Calculated properties

Calculations on Ti3N4 (Pnma) with GGA-PBEsol (remark: doubtful: differences from other cells or methods may come from unequal k-meshes, smearings or other settings) yield a softest optical mode frequency at q = 0 (negative if unstable) of 38.44 cm-1.

Calculations on CsKAgSb (P2<sub>1</sub>/m) (-2.4% (001) biaxial strain) with GGA-PBEsol yield an elastic strain energy of 2.496 meV atom⁻¹ and a half-trace of the in-plane stress tensor (compression negative) of -0.456 GPa.

Calculations on VWRhPt (Pmmm) with revTPSS yield a mean atomic volume of 14.1 Å³ per atom.

With PET-OMAD-S (machine-learned potential), we obtain for A15 V<sub>3</sub>Au a bulk elastic modulus of 195 GPa.

With r²SCAN, we obtain for Hf2Ge (I4/mcm) (-1% uniaxial strain along [110]) an average transverse strain of 0.238 %.

With GGA-PBEsol, we obtain for orthorhombic lanthanum yttriate (-2.4% (001) biaxial strain) a mean atomic volume of 14.5 Å³ per atom.

Calculations on MgZn<sub>3</sub>S<sub>2</sub>Te<sub>2</sub> (R3m) with PET-OMat-S (machine-learned potential) yield a G<sub>H</sub> of 19.37 GPa, a Hill-averaged Young's modulus of 51.08 GPa, an elastic stiffness c11 of 76.97 GPa, an elastic stiffness c12 of 30.16 GPa, an elastic stiffness c13 of 27.73 GPa and an elastic stiffness c33 of 99.56 GPa.

Calculations on In<sub>2</sub>Ga<sub>2</sub>Al<sub>2</sub>SbAs<sub>5</sub> (P1) with GGA-PBEsol yield a formation energy of -0.27 eV per atom.